Calculated properties

Formula & Space group & Case & Theory & Remark & Result \\
\hline
Li$_{2}$O(010) slab & #62 & film 9.3 angstroms in thickness & r²SCAN & - & EA 0.9 eV \\
Hf$_{2}$Zr$_{2}$Al$_{2}$C$_{5}$ & #8 & aluminum-site iron (4-fold site), 1-in-6 replacement & PBEsol & - & substitutional energy 1.3 eV \\
InGa$_{5}$S$_{6}$ & #156 & indium-site cadmium, 1-in-4 replacement & r²SCAN+D3(BJ)-ATM & - & net spin magnetisation per cell 0.996 μ_B; largest local magnetic moment (spin contribution) 0.080 μ_B \\
La$_{4}$GeTe$_{3}$ & #65 & tellurium-site sulfur (site 2 of 2), 1-in-12 replacement & LDA & - & density of states within about 0.4 eV of the Fermi energy 0.412 states/eV per atom \\
HfZrSnN & #187 & neutral zirconium antisite on the hafnium site, 32-atom simulation cell, with respect to the elemental phases & r²SCAN+rVV10+SOC & doubtful: it includes the strain energy of another functional's geometry & E$_{f}$ -0.3 eV \\
LiAuP2 & C2/m & (010) surface, 8.0 Å film & TM & doubtful: it includes the strain energy of another functional's geometry & surface energy per unit area 0.9 J/m^2 \\
CsLiSeO$_{4}$(110) slab & #216 & film 5.8 angstroms in thickness & PBEsol & - & EA 1.6 eV \\
ScRuIn(10-10) slab & #189 & film 4.4 angstroms in thickness & r²SCAN & - & density of states within about 0.2 eV of the Fermi energy 0.629 states/eV per atom \\